Simulation summary

Task: estimate the PBE result for the W-Ag compound W3Ag (space group P2/m) (+1% equibiaxial strain in (010)).
Answer: DOS within ~0.2 eV of E_F 0.716 states/eV per atom, energy relative to the unstrained structure 3.917 meV/atom and average in-plane stress (tensile positive) 3.749 GPa